Simulation summary

## initially bare monoclinic HfO2(-111), after replacing 5.3 O per nm² by 2 F each, reaction O(surface) + 2 HF(g) → 2 F(surface) + H2O(g), 1.31 nm² cell
HSE06//r²SCAN+rVV10 results
remark: not checked against measurements
average ΔE of reaction over the coverage range from zero to the present coverage: -1.77 eV
mean ΔE_rxn from 3.1 nm⁻² up to this coverage: -1.35 eV

## Ca2Cu6P5 (I4/mmm), structure optimized with r2SCAN
PBEsol results
mean Fermi velocity v_F: 6.03 ×10⁵ m/s

## regular Si-Si bond with added N near the interface of nitrided SiO2 on Si(001), 1.2 Å deep in Si, measured from interface 1
r2SCAN results
remark: one site in one model; not checked against measurements
defect passivation energy with chemical potentials set by N2 molecules (Fermi energy at Si midgap, negative if exothermic): -0.42 eV
energy of the passivation reaction consuming NH3 and liberating 3/2 H2, for a Fermi level in the middle of the Si gap (negative values exothermic): 0.57 eV

## W (Im-3m), jump of one solute Mn atom into a neighboring W vacancy, 2.74 Å jump with fractional vector 0.5, 0.5, 0.5
RPBE + a wind-force scattering model results
remark: the same calculation in r2SCAN missed its lab check; its sign is often wrong in transition metals
electron-wind coefficient K = Z*_wind ρ for current along the jump (negative for a push along the electron flow): -120 μΩ cm

## amorphous InGaZnO4, O atom (bonded to 2 In and 2 Zn; 3.78 Å from the defect) at interstitial H (charge -1; as H on metal; nearest metals Ga at 1.6 Å, Zn at 1.8 Å, Zn at 2.9 Å, Zn at 3.2 Å and Zn at 3.3 Å)
r2SCAN results
remark: such values missed their lab check; a learned potential made the glass; the structure isn't a minimum in HSE06; usually not the lowest form at this charge; the sign means little, as η is near 1
¹⁷O QCC (C_Q): -1.89 MHz
electric field gradient asymmetry parameter: 0.99

## Ru (0001), bare, 1,3-dimethylimidazol-2-ylidene adsorbed, cell footprint 1.01 nm²
transition-state theory on r²SCAN+rVV10 results
Arrhenius E_des for intact molecular desorption at 250 °C: 3.12 eV
log₁₀ of the Arrhenius prefactor for desorption of the intact molecule, in s⁻¹, at 250 °C: 19.6
log10(k_des/s⁻¹) for molecular desorption at 150 °C: -17.5
log10(k_des/s⁻¹) for molecular desorption at 250 °C: -10.4
log10(k_des/s⁻¹) for molecular desorption at 350 °C: -5.6
log10(k_des/s⁻¹) for molecular desorption at 450 °C: -2.2

## CF2C(O)CC(CF3)O(a) → CF3C(O)CCO(a) + CF2(a) on the iridium (211) surface
harmonic transition-state theory on r²SCAN+rVV10//rev-vdW-DF2 results
remark: the same calculation in rev-vdW-DF2 missed its lab check on barriers
log10 k_fwd (s⁻¹) at 200 °C: 6.7
log10 k_fwd (s⁻¹) at 300 °C: 7.9
log10 k_fwd (s⁻¹) at 400 °C: 8.8
common logarithm of the rate constant of the back reaction in s⁻¹ per site, at 300 °C and unit coverages: -0.3

## amorphous multicomponent oxide with In, Ga and Zn cations in a mole ratio of 4:2:3, In atom (bonded to 5 O; to 6 O without the defect; 2.44 Å from the defect) at an O vacancy (charge 0; the missing O was bonded to 4 In; nearest metals In at 2.2 Å, In at 2.2 Å, In at 2.4 Å, In at 2.4 Å and In at 3.1 Å)
HSE06 on r²SCAN geometries results
remark: such values missed their lab check, which had only other elements; a learned potential made the glass
¹¹⁵In quadrupole coupling C_Q (eQV_zz/h): 393 MHz

## α-quartz SiO2 (P3221), C on O's site, charge +1, spin 1/2, about C1 symmetry, nucleus: Si with 4 O at 1.59 to 1.64 Å, 4.24 Å from the atom with the most spin
HSE06 results
remark: this charge is never the stable one; the isotropic part lacks core polarization
²⁹Si isotropic hf coupling (A_xx + A_yy + A_zz)/3: -8.93 MHz
²⁹Si dipolar hyperfine coupling T (A∥ = a_iso + 2T): -0.81 MHz

## LaRhSi3 (I4mm), structure optimized with r2SCAN
r2SCAN results
areal ballistic conductance for transport normal to the (001) plane: 0.396 ×10¹⁵ S/m²
areal ballistic conductance for transport normal to the (100) plane: 0.433 ×10¹⁵ S/m²
areal ballistic conductance for transport normal to the (110) plane: 0.448 ×10¹⁵ S/m²
areal ballistic conductance for transport normal to the (101) plane: 0.444 ×10¹⁵ S/m²
areal ballistic conductance for transport normal to the (111) plane: 0.447 ×10¹⁵ S/m²

## hydroxylated ZrO2(-111) in the monoclinic phase, with 4.5 bridging OH/nm², reaction O-H* + MoCl5 → O-MoCl4* + HCl at a full inhibitor layer of trimethoxy(propyl)silane (bound by Si(nPr)(OMe)3 + H* → SiC5H13O2* + CH4O; 2.3 per nm²), cell footprint 1.33 nm²
r²SCAN+rVV10 results
remark: not checked against measurements; a product has no bond to the surface, and might desorb; a surface atom is drawn up, over an unknown barrier; other bonds change too
ΔE_r for forming the adsorbed products from the non-interacting reactants: -0.67 eV
reaction energy from the separated reactants to the separated products: -0.03 eV

## amorphous In-Ga-Zn oxide (In:Ga:Zn = 1:3:2), O atom (bonded to 1 In, 1 Ga and 1 Zn at 1.85 to 2.10 Å), defect-free, quenched sample 1
LAK on r²SCAN geometries results
remark: such values missed their lab check; a learned potential made the glass
¹⁷O QCC (C_Q): 4.75 MHz